DFT results

[HSE12s] Ba3As2O8 (R-3m): calculated lowest direct bandgap = 6.848 eV
[PBEsol+SOC] MgCuZn2O4 (I-42m): magnetic moment = 0.12 Bohr magnetons per atom
[PBEsol+SOC] Na2MnF6 (P-31m), AFM, alternating (11-20) planes (remark: doubtful: it includes the strain energy of another functional's geometry): energy relative to the FM-initialized state = -0.66 meV per Mn atom
[rev-vdW-DF2] ZrW2MoSe3S5 (Pm), +1% [100] uniaxial strain, lateral dimensions fixed: DOS within ~0.4 eV of EF = 0.312 states/eV per atom, strain energy Es = 1.014 meV/atom, σ (uniaxial, tension positive) = 1.760 GPa
[MACE-MPA-0+D3(BJ) (machine-learned potential)] Au2CdSiSe4 (Pmn2_1): E_form = -0.25 eV/atom
[DFT (PBEsol)] OsAg2CuO4 (P2/m): DOS within ~0.2 eV of EF = 0.493 states/eV per atom
[r2SCAN+rVV10] Ni2Se3 (Cmcm): E_form = -0.25 eV/atom
[r2SCAN meta-GGA] In4Ga3P5Sb2 (R3m): E_form = -0.04 eV/atom
[r2SCAN+SOC] Mo4IrRhCu2 (P4/mmm), under biaxial strain of -4.5% in the (001) plane, other dimensions fixed: calculated band-gap energy = 0.00 eV
[HISS] Sr2Pt6Si (C2/m): DOS within ~0.2 eV of EF = 0.233 states/eV per atom
[HSE06+D3(BJ)] VHf2SSe5 (Cm): highest spin moment of any atom = 1.732 Bohr magnetons
[TM] A15 V3Pt (Pm-3n), under 3 GPa pressure: DOS within ~0.2 eV of EF = 1.406 states/eV per atom
[DFT (PBEsol)] Pb3HfMn2O9 (P-3m1): mh* (harmonic average over directions) = 0.952 m_e, highest spin moment of any atom = 2.531 Bohr magnetons
[r2SCAN meta-GGA] Fe2Co9Cu (P4/mmm): E_form = 0.01 eV/atom
[SevenNet-l3i5 (machine-learned potential)] CaTiSeO6 (P312): bulk modulus = 103 GPa
[DFT (PBEsol)] Ti2WGe2 (P4/mbm): E_form = -0.55 eV/atom
[AM05] Sb2RuTiO6 (C2/m): DOS within ~0.2 eV of EF = 0.245 states/eV per atom
[r2SCAN meta-GGA] LaYMn2Al6 (Fm-3m): volume per atom = 19.0 A^3/atom
[GLLB-SC] CdZnTe2 (P-4m2), uniaxially strained by +2% along [110]: mh* (harmonic average over directions) = 0.209 m_e
[r2SCAN meta-GGA] Sc2CrIr9 (P4/mmm): DOS within ~0.4 eV of EF = 0.814 states/eV per atom, near-EF spin polarization = 3.81 %, highest spin moment of any atom = 2.237 Bohr magnetons
[HSEsol] Mg3CdSn2O6 (P4mm): calculated lowest direct bandgap = 2.101 eV
[r2SCAN meta-GGA] CaCd3Se2Te2 (P3m1): calculated band-gap energy = 1.08 eV
[rev-vdW-DF2] Nb2GeSe2 (R-3m): volume per atom = 20.6 A^3/atom
[r2SCAN meta-GGA] Cd2Zn3S4Te (R3m), keeping the Mg2Zn3S4Te lattice: median of the energy distribution of optical transitions = 5.822 eV